rhombohedral FrKAt$_{2}$ (space group R$\bar{3}$m)
functional: HSE06 hybrid DFT
computed energy band gap: 3.76 eV

monoclinic Sn$_{2}$GeS$_{4}$ (space group P2$_{1}$/c)
functional: r²SCAN+rVV10
elastic constant C$_{44}$: 14.9 GPa
elastic constant C$_{55}$: 12.1 GPa
elastic constant C$_{66}$: 14.6 GPa
elastic constant C$_{15}$: -0.3 GPa
elastic constant C$_{25}$: 0.2 GPa
elastic constant C$_{35}$: -4.5 GPa

monoclinic Ag$_{3}$Sc(PO$_{4}$)$_{2}$ (space group C2/m)
functional: r²SCAN shifted to the HSE06 gap
refractive index n for 589 nm light polarised at 24° to the c axis: 1.88
index of refraction along b at a wavelength of 589 nm: 1.91
refractive index at 589 nm for light polarized at 17° to a: 1.93

orthorhombic HfIn$_{2}$ (space group Cmmm)
functional: r2SCAN meta-GGA
⟨ε$_{2}$^inter⟩ (800–2500 nm): 35

orthorhombic ScVO$_{3}$ (space group Pnma)
functional: r²SCAN+U
electron effective mass m*: 5.70 m_0

β-BiTaO$_{4}$
functional: r²SCAN shifted to the HSE06 gap + spin-orbit coupling
refractive index n at 25° from [010] (λ = 589 nm): 2.36
refractive index n for 589 nm light polarised at 11° to the c axis: 2.42
refractive index at 589 nm for light polarized at 14° to a: 2.46

tungsten bronze Ba$_{3}$ZrNb$_{4}$O$_{15}$ (space group P4bm)
functional: r2SCAN meta-GGA
electron mass m* in the basal (ab) plane: 3.8 m_0
effective electron mass in the c direction: 0.56 m_0

monoclinic Ca$_{4}$Pt$_{2}$Zn$_{3}$ (space group C2/m)
functional: r2SCAN meta-GGA
atomic volume: 23.6 A^3/atom